{"formula": "α-aluminum(III) oxide", "case": "Cl at the O position paired with F at the O position (Cl_O–F_O), charge -1, spin 1/2, about C1 symmetry, nucleus: Al with 5 O at 1.83 to 2.14 Å, 2.48 Å from the atom with the most spin", "xc": "HSE06", "remark": "this charge is never the stable one; the isotropic part lacks core polarization", "smallest-magnitude principal value of the ²⁷Al hyperfine tensor [MHz]": 395, "²⁷Al principal hyperfine constant A_ii (middle in magnitude) [MHz]": 396, "largest-magnitude principal value of the ²⁷Al hyperfine tensor [MHz]": 446}
{"formula": "aluminium nitride", "case": "Mg at the Al position paired with Mg at the Al position (Mg_Al–Mg_Al), charge 0, spin 1, about Cs symmetry, nucleus: Al with 4 N at 1.89 to 1.90 Å, 5.76 Å from the atom with the most spin", "xc": "HSE06", "remark": "the isotropic part lacks core polarization", "smallest-magnitude principal value of the ²⁷Al hyperfine tensor [MHz]": 4.00, "²⁷Al principal hyperfine constant A_ii (middle in magnitude) [MHz]": 4.05, "largest-magnitude principal value of the ²⁷Al hyperfine tensor [MHz]": 4.80}